First-principles data

α-cristobalite SiO2(101) with 4.9 single silanols per nm², band of the O-H stretch of weakly hydrogen-bonded OH bonded to Si (the higher in wavenumber of 2 such; 2 modes per cell) at the reacting site before the step O-H* + GaMe3 → O-GaMe2* + CH4, 1.6 nm² cell
functional: r2SCAN+rVV10
remark: such values missed their lab check in r2SCAN+rVV10
mean harmonic wavenumber weighted by IR intensity: 3773 cm^-1
harmonic vibrational frequency upon H-to-D isotopic substitution: 2747 cm^-1

clean 2×1-reconstructed Si(001) surface, band of the Ge-Si stretch of SiH bonded to two Cl and Ge (one mode per cell) at the reacting site after the step SiH2Cl2(g) → SiHCl2* + H* (at neighbouring atoms of two dimers in one row (bare Ge and bare Ge)), supercell cross-section 2.4 nm²
functional: r2SCAN+rVV10
remark: the product may have lower forms
harmonic normal-mode frequency: 354 cm^-1
harmonic vibrational frequency upon H-to-D isotopic substitution: 342 cm^-1

zinc-blende InP (F-43m), N on P's site next to Si on In's site, charge +1, C3v symmetry, local vibrational mode: the highest of 6, mainly a stretch of Si-N
functional: PBEsol at r2SCAN's lattice
vibrational wavenumber in the harmonic approximation using a cell with 64 sites and a single k point: 615 cm^-1

pristine Ir(111), band of the rock of CH3 bonded to C (mixed with the bend of CH bonded to two C and Ir; 3 modes per cell) at the reacting site after the step Pt(MeCp)Me3 → Pt(MeCp)Me2* + Me*, supercell cross-section 1.0 nm²
functional: rev-vdW-DF2
remark: such values missed their lab check in r2SCAN+rVV10; other bonds also changed, which the equation doesn't show; the product may have lower forms
mean harmonic wavenumber weighted by IR intensity: 977 cm^-1